Computed values

optB88-vdW run on SrSnSSe (Pmm2) finished: calculated smallest direct gap = 0.715 eV
PBEsol run on Ba4SSe3 (Cmmm), +2.4% biaxial strain in the (100) plane finished: calculated smallest direct gap = 1.851 eV
r2SCAN+D4 run on B2NP (P-4m2), ε_[001] = +2%, uniaxial finished: calculated smallest direct gap = 0.757 eV
PBE0 run on Sr2ZrTiO6 (C2/m) finished: calculated smallest direct gap = 4.979 eV
PBEsol+D3(BJ) run on BiNO2F6 (Cmmm) (remark: doubtful: it relaxed to a cell whose proportions differ from the given one's by over 8%) finished: calculated smallest direct gap = 2.111 eV
GW (G₀W₀@r2SCAN) run on NaHS (P2_1/m) finished: calculated smallest direct gap = 5.743 eV
mTASK run on MgZnSSe (P-4m2) finished: calculated smallest direct gap = 4.179 eV
PBEsol run on RbBa2TaO5 (Immm), (010) in-plane biaxial strain of +1.6% finished: calculated smallest direct gap = 3.272 eV
r2SCAN+D3(BJ) run on orthorhombic YInO3, (010) in-plane biaxial strain of -1.6% finished: calculated smallest direct gap = 3.557 eV
HSE06 run on GaAlS2Se (Cm) finished: calculated smallest direct gap = 3.132 eV
evGW0@PBEsol run on CoAsO4 (C2/m) finished: calculated smallest direct gap = 2.916 eV
HSE06 run on SrClBr (R-3m), on the lattice of BaClBr finished: calculated smallest direct gap = 5.643 eV
r2SCANh run on InGaAlN3 (P3m1), external pressure of 10 GPa finished: calculated smallest direct gap = 2.038 eV
SCAN run on Ag2ThBr6 (P-31m) finished: calculated smallest direct gap = 3.435 eV
HSE06 run on Hg3ZnTe4 (Amm2), at 2 GPa finished: calculated smallest direct gap = 0.485 eV
mBEEF run on Au2HgSiS3Te (Cm) finished: calculated smallest direct gap = 0.539 eV
GW (G₀W₀@PBE) run on monoclinic Ga2O3 finished: calculated smallest direct gap = 4.109 eV; vs measured: smallest direct gap = 4.9 eV (β, ARPES)
r2SCAN+rVV10 run on InSBr (C2/m) finished: calculated smallest direct gap = 2.204 eV
HSE06 run on SrCaZnAs2 (Cmc2_1), (100) in-plane biaxial strain of +0.8% finished: calculated smallest direct gap = 1.391 eV, energy relative to the unstrained cell = 0.880 meV/atom, mean in-plane stress, positive in tension = 0.687 GPa
ωB97X run on B4PAs2Sb (Pmm2) finished: calculated smallest direct gap = 5.969 eV
LAK run on CdZn2SeTe2 (P2), ε_[010] = +2.4%, uniaxial finished: calculated smallest direct gap = 1.099 eV
PBEsol run on ZrSiO4 (Pnc2), on the lattice of TiSiO4 finished: calculated smallest direct gap = 4.478 eV
RS-DDH run on WSTe (R3m), external pressure of 4.5 GPa finished: calculated smallest direct gap = 1.782 eV
HSE06 run on GaO (Immm), external pressure of 2 GPa finished: calculated smallest direct gap = 3.242 eV